A suspended (101̄0)-oriented film, 0.72 nm in thickness, of Re (space group P6₃/mmc) (N = 6 atomic layers, both surfaces ending in Re, truncated 0.80 Å above the next plane, T = 300 K, J ∥ [12̄10], atomic-sphere-projected weights) was studied in r²SCAN, where its relative contribution of atomic layer 1 from the top to the ballistic conductance equals 19.8 %, its relative contribution of atomic layer 2 from the top to the ballistic conductance equals 15.2 % and its relative contribution of atomic layer 3 from the top to the ballistic conductance equals 15.0 %. A suspended (100)-oriented film, 1.1 nm in thickness, of Al₂Cu (space group I4/mcm) ([001] transport at 300 K, 11-atomic-layer slab with two Al-terminated surfaces, each cleaved 1.09 Å above the underlying Al layer, top side carrying an ordered Cl adlayer of 3.5 × 10¹⁴ atoms/cm², from projections onto atom-centered spheres) was studied in r²SCAN (remark: partly reconstructed from the ideal cut), where its ballistic conductance projected onto the Cl adsorbate, normalized to the total equals 1.4 %, its fraction of the ballistic conductance carried by layer 1 from the top (Al) equals 6.4 %, its fraction of the ballistic conductance carried by layer 2 from the top (Al) equals 6.5 %, its fraction of the ballistic conductance carried by layer 3 from the top (Cu) equals 15.3 %, its fraction of the ballistic conductance carried by layer 4 from the top (Al) equals 5.1 % and its fraction of the ballistic conductance carried by layer 5 from the top (Al) equals 6.0 %.